Simulation summary

Formula & Symmetry & Theory & Volume per atom [Å3/atom] \\
\hline
C₈H₁₈Cu₃N₁₂O₆S₂ & P1̄, #2 & r²SCAN+rVV10 & 11 \\